Calculated properties

zero-dimensional perovskite Br6Cs4Pb [#167], Cu-on-Pb substitution, 1 of 4 replaced by r2SCAN => lattice constant a 13.80 Å, lattice constant c 17.42 Å, mean distance from the doped site to its 6 nearest neighbours 2.746 Å, change in volume per atom -1.041 %
Pd2SbTe3 [P-3], Sn substituting for Sb, 1 in 6 by PBEsol => substitution energy -0.15 eV
triclinic HfSe8Sn3 [#2], P-on-Se substitution (site 1 of 4), 1 of 16 replaced by MS0 (remark: doubtful: the moment doesn't fit the electron count, so bands are partly filled on this k-mesh) => net spin moment of the cell 0.777 μB, largest spin moment on one atom 0.216 μB
tetragonal Hg7STe6 [#119], neutral Hg on the Te site (site 3 of 3), 28-atom supercell, referenced to the pure elements by r2SCAN+rVV10 (remark: doubtful: it includes the strain energy of another functional's geometry) => formation energy 1.87 eV